First-principles data

TPSS gives CrW2 (C2/m, No. 12) (cell parameters taken from VW2) a density of states within about 0.2 eV of the Fermi energy of 0.589 states/eV per atom. MS0 gives GaAl2P3 (Immm, No. 71) a density of states within about 0.2 eV of the Fermi energy of 0.390 states/eV per atom.